Computed values

| crystal | symmetry | case | theory | remark | result |
|---|---|---|---|---|---|
| H-covered Si(110) surface, apart from the reacting sites | - | reaction Cl* + H* → HCl(g) (recombinative desorption) at two bonded surface atoms (Ge-Cl and Ge-H), slab model with a 1.25 nm² lateral cell | HSE06-D3(BJ)//r²SCAN+rVV10 with a CCSD(T) cluster correction | not checked against measurements | reaction energy with products at infinite separation 2.21 eV; ΔE(ads. products), pre-desorption reaction energy 1.94 eV; product desorption energy 0.27 eV |
| gaseous Si(OEt)3 | - | name: triethoxosilicon | binary-encounter-Bethe (BEB) theory on Hartree-Fock orbitals with an ωB97M-V threshold | not checked against measurements | peak total electron-impact ionisation cross-section 22.7 Å²; electron energy E_max at peak ionization cross section 82 eV |
| amorphous Al2O3 with 7.2 OH/nm² | - | Mo(CO)6 adsorbed on a full inhibitor layer of trichloro(propyl)silane (bound by Si(nPr)Cl3 + H* → SiC3H7Cl2* + HCl; 2.7 per nm²), 1.11 nm² of surface per supercell | r²SCAN+rVV10 | one patch of a glass that a learned potential made; the slab has a lower form | closest O···H contact, O of the molecule to H of the surface 2.32 Å; z-position of the precursor Mo relative to the top heavy atom of the undisturbed layer -0.5 Å; q_Bader of the adsorbed molecule -0.03 e |
| an isolated pair of neutral Mn and Pd atoms | - | lowest electronic state found, relative to the separate atoms | scalar-relativistic r²SCAN | not checked against measurements | interaction energy at a separation of 2 Å -1.901 eV |
| the gas-phase dissociation Sb(NH2) → Sb + NH2 | - | - | B2GP-PLYP-D3(BJ)//ωB97X-D3(BJ) | not checked against measurements; a ground state's spin is unsure | 0 K bond dissociation energy 2.32 eV |
| pentatitanium trisilicide | P6_3/mcm | dissolved Pt, Δμi ≤ 0 and vacancy E_f ≥ 0 as the only bounds on the rich limits, no limits from other compounds | RPBE on r²SCAN geometries | the same calculation in r2SCAN missed its lab check; a lower electronic state may exist; this route is in doubt | Q (V_Ti mechanism, equilibrium, Ti-rich, from the most stable site) 6.78 eV; activation energy for Ti-vacancy-mediated diffusion at equilibrium under Si-rich conditions, referenced to the most stable site 3.65 eV |
| β-Si3N4(0001) functionalized with NH2 at 6.0/nm² and NH at 6.0/nm² | - | band of the rock of NH2 bonded to Si (4 modes per cell) at the reacting site before the step N-H* + SiMe3(NMe2) → N-SiMe2(NMe2)* + CH4, computational cell 1.5 nm² in area | PBEsol | not checked against measurements | IR intensity per cell with the field normal to the surface 2.5 km/mol |
| free pair of neutral indium and tin atoms | - | head-on impact, CM-frame energies, lowest electronic state obtained | scalar-relativistic ωB97M-V | not checked against measurements | r_min(E = 1 eV) 2.141 Å; r_min(E = 3 eV) 2.004 Å; r_min(E = 10 eV) 1.768 Å; r_min(E = 30 eV) 1.515 Å; r_min(E = 100 eV) 1.237 Å; r_min(E = 300 eV) 0.988 Å |
| a-InGaZnO4 model prepared by cooling at 270 K/ps | - | Zn atom (bonded to 4 O; 4.00 Å from the defect) at interstitial H (charge -1; as a hydroxyl; nearest metals Ga at 2.2 Å, Ga at 2.3 Å, Ga at 2.6 Å, Zn at 2.7 Å and Ga at 2.8 Å) | r2SCAN | such values missed their lab check; a learned potential made the glass; metals trap two of the electrons, and in HSE06 such forms are almost never as stable as charge +1; includes a lasting rearrangement of the glass | ⁶⁷Zn NMR quadrupolar coupling parameter C_Q 36.9 MHz; asymmetry ηQ of the quadrupole coupling tensor 0.40 |
| the transition state of the gas-phase protolysis Ru(EtCp)2 + HCl → Ru(EtCp)Cl + EtCpH | - | singlet path; EtCpH: 1-ethylcyclopentadiene | ωB97X-D3(BJ) | - | interatomic distance R(H-C) of the incipient bond 1.15 Å; Mayer bond order between the bond-forming H and C atoms 0.77 |
| Lu6Ni2Ga | Immm | r2SCAN-relaxed structure, a < b < c | PBEsol | - | average Fermi velocity 2.09 ×10⁵ m/s |
| surface step SiH3OC(CH3)(CHC(CH3)(O))* → SiH2OC(CH3)(CHC(CH3)(O))* + H* on the Si-terminated CoSi2(111) surface | - | - | rev-vdW-DF2 | this method missed its lab check; the saddle is mainly another motion than the bond's breaking | transition-state energy relative to the gas-phase reactant -0.87 eV |
| layer of atomic O on the Si-terminated C54-TiSi2(111) surface | - | axes a < b < c, 4.4 O atoms/nm² | RPBE on rescaled rev-vdW-DF2 geometries | the same calculation in rev-vdW-DF2 missed its lab check on pure metals; the clean surface is partly reconstructed | mean adsorption energy per O atom (O taken from gaseous H2O minus H2, negative if exothermic) -0.87 eV |
| breakdown of BHOH already adsorbed on tungsten (110) into BH* and OH* | - | - | r²SCAN+rVV10//rev-vdW-DF2 | the same calculation in rev-vdW-DF2 missed its lab check | forward activation barrier from the adsorbed reactant 1.02 eV |
| gas-phase reaction SeH(OMe) → SeH2 + HCHO | - | - | r²SCAN-D4//PBE0-D3(BJ) | not checked against measurements | ΔrH(298 K) -13.2 kJ mol⁻¹ |
| otherwise H-covered Ge(001)-2×1 | - | reaction SiH2Cl2(g) → SiH2Cl* + Cl* (dissociative adsorption; SiH2Cl goes to the Ge atom and Cl to the Sn atom) at the two atoms of one dimer (bare Ge and bare Sn), 2.56 nm² cell | HSE06-D3(BJ)//r²SCAN+rVV10 | r2SCAN+rVV10 missed its lab check on barriers; a barrierless path may exist | activation barrier from the adsorbed state 0.65 eV; TS energy vs. separated reactants 0.03 eV; Ea,rev 1.64 eV; overall barrier height, largest energy difference between any state and a later, higher one 0.65 eV |